- alpha-Al2O3 (#167), substitutional arsenic impurity at the oxygen site (AsO), M_tot = 0 μ_B at q = +1, M_tot = 1 μ_B at q = 0: HISS (remark: a lower electronic state was found; one vibration describes it poorly; such barriers missed their lab check, and real ones can be far lower) ΔEb for electron capture, q = +1 (classical, from potential energy curves along the configuration coordinate) 0.98 eV, Marcus activation energy for electron capture by the defect in charge state +1 0.80 eV
- m-HfO2, complex of a substitutional calcium impurity at the hafnium site and interstitial fluorine (Ca_Hf–F_i), M_tot = 0 μ_B at q = -1, M_tot = 1 μ_B at q = -2: DD-r2SCAN (remark: the same atoms are lower as another defect; a lower electronic state was found; it has rearranged away from the named sites; one charge is never the lowest (negative U); from an extrapolated curve; such barriers missed their lab check, and real ones can be far lower) ΔEb for electron capture, q = -1 (classical, from potential energy curves along the configuration coordinate) 0.04 eV, Marcus activation energy for electron capture by the defect in charge state -1 0.00 eV